rev-vdW-DF2 gives Sb2Te2Se (space group Cm) a formation energy of -0.2 eV/atom.